Computed values

Formula & Space group & Functional & Calculated E$_{g}$ [eV] \\
\hline
Cs$_{2}$Te$_{5}$ & Cmcm & r2SCAN+rVV10 & 0.54 \\